Crystal & System & Theory & Remark & Result \\
\hline
amorphous InGaZnO4 with 6.9 OH per nm² & band of the Ga-O stretch of OH bonded to Ga (the lower in wavenumber of 2 such; one mode per cell) at the reacting site before the step O-ZrCl3* + H2O → O-ZrCl2(OH)* + HCl (earlier: ZrCl4 binds at O-H and loses Cl as HCl), 1.2 nm² cell & r²SCAN+rVV10 & not checked against measurements; one small patch, and a learned potential made the glass; other bonds also changed, which the equation doesn't show & out-of-plane IR intensity per cell 13 km/mol \\
otherwise H-covered Si(001)-2×1 & band of the symmetric Ge-H stretch of GeH3 bonded to Ge (one mode per cell) at the reacting site after the step Ge2H6(g) → Ge2H5* + H* (at the two atoms of one dimer (bare Si and bare Ge)), 2.4 nm² cell & PBEsol & not checked against measurements; the product may have lower forms & out-of-plane IR intensity per cell 3.7 km/mol \\
β-Si3N4(0001) with 6.0 NH2 and 6.0 NH per nm² & band of the C-H stretch of CH2 bonded to C and N (the higher in wavenumber of 2 such; one mode per cell) at the reacting site before the step N-Hf(NH2)(NEtMe)2* + NH3 → N-Hf(NH2)2(NEtMe)* + HNEtMe (earlier: Hf(NEtMe)4 binds at N-H and loses NEtMe as HNEtMe, then NH3 replaces the grafted group's NEtMe with NH2, releasing HNEtMe), 1.5 nm² cell & PBEsol & not checked against measurements; rough, from few k-points & in-plane IR intensity per cell (x + y) 7.7 km/mol \\
hydroxylated α-cristobalite SiO2(101) (single silanols, 4.9 OH/nm²) & band of the Si-O stretch of OH bonded to Hf and Si (one mode per cell) at the reacting site after the step O-H* + HfI4 → O-HfI3* + HI, 1.6 nm² per periodic cell & PBEsol & not checked against measurements; the product may have lower forms; less sure, as it couples to atoms that were held & out-of-plane IR intensity per cell 36 km/mol \\
Ru(0001) with 0.25 ML of O in hcp hollows, (2×2) & band of the symmetric Ru-O stretch of O bonded to three Ru and Ti (the lower in wavenumber of 2 such; one mode per cell) at the reacting site after the step TiCl4 → TiCl3* + Cl*, 1.0 nm² per periodic cell & PBEsol & not checked against measurements; the product may have lower forms & out-of-plane IR intensity per cell 1.1 km/mol \\
bare Ir(111) surface & band of the bend of CH bonded to two C and Ru (mixed with the bend of CH bonded to two C and Ir; the 2nd highest in wavenumber of 6 such; one mode per cell) at the reacting site after the step RuCp2 → Ru(C5H5)* + C5H5*, 1.0 nm² per periodic cell & r²SCAN+rVV10 & not checked against measurements; the product may have lower forms & out-of-plane IR intensity per cell 0.0 km/mol \\
bare Mo(110) surface & band of the antisymmetric C-H stretch of CH3 bonded to three Mo (the higher in wavenumber of 2 such; one mode per cell) at the reacting site after the step AlMe3 → AlMe2* + Me*, 1.1 nm² per periodic cell & rev-vdW-DF2 & not checked against measurements; the product may have lower forms & out-of-plane IR intensity per cell 0.3 km/mol \\
hydroxylated monoclinic HfO2(-111), with 2.3 terminal OH and 2.3 bridging OH per nm² & band of the C-H stretch of CH bonded to two C and Ru (5 modes per cell) at the reacting site after the step O-H* + RuCp2 → O-Ru(C5H5)* + CpH, 1.3 nm² cell & r²SCAN+rVV10 & not checked against measurements; the product may have lower forms & out-of-plane IR intensity per cell 2.1 km/mol \\